First-principles data

ordered Sc<sub>3</sub>Zr<sub>0.5</sub>Ti<sub>0.5</sub>O [Cm], on the lattice of Sc6HfZrO2 by MACE-MPA-0 (machine-learned potential) → shear modulus (VRH average) 46.23 GPa, isotropic Young's modulus in the Voigt–Reuss–Hill (VRH) scheme 117.1 GPa, Hill-averaged Poisson ratio 0.266, v<sub>L</sub> (polycrystal) 6.149 km s⁻¹, v<sub>t</sub> (polycrystal) 3.471 km s⁻¹, Debye characteristic temperature from elastic data 430.2 K
CsScS2 [P63/mmc], at 1 GPa by PET-OMAD-S (machine-learned potential) → average volume per atom 24.3 Å^3/atom
D022 NbAl3 [I4/mmm] by rSCAN → computed energy band gap 0.00 eV; vs lab value: NbAl3 (tI8 (Al3Ti type), I4/mmm): band gap = 0 eV (a metal, no gap)
PbMoF<sub>6</sub> [Fm-3m] by PET-OMat-S (machine-learned potential) → average volume per atom 22.2 Å^3/atom
AgBC<sub>4</sub>P<sub>4</sub> [P-43m] by DFT-PBEsol (remark: without LO-TO splitting) → highest-frequency Γ mode without LO–TO splitting 1479 cm^-1
Pt<sub>7</sub>Mn<sub>4</sub> [P-1] by DFT-r2SCAN (remark: not the ground state) → enthalpy of formation -0.51 eV/atom
TeAs<sub>2</sub> [P-3m1], at 1 GPa by PET-MAD-S 1.6+D3(BJ) (machine-learned potential) → average volume per atom 24.8 Å^3/atom
CdSr<sub>4</sub>O<sub>5</sub> [C2/m] by DFT-r2SCAN (remark: doubtful) → m<sub>h</sub>* (harmonic average over directions) 1.244 m₀